We ran r2SCAN on an O atom (bonded to 2 In, 1 Ga and 1 Zn; 2.87 Å from the defect) at interstitial H (charge -1; as H on metal; nearest metals Zn at 1.8 Å, In at 1.9 Å, Zn at 2.7 Å, Ga at 2.7 Å and In at 2.8 Å) in a-InGaZnO₄ (low density, 5.24 g/cc) (remark: not checked against measurements; a learned potential made the glass; usually not the lowest form at this charge; includes a lasting rearrangement of the glass; without the cell's charged background, about 0.2 eV higher per unit of positive charge; with the core hole its sign may differ) and found that its initial-state O 1s binding-energy shift (relative to its element's mean in the defect-free film) is -0.39 eV and its initial-state O 1s binding-energy shift (relative to the same atom without the defect) is 0.11 eV.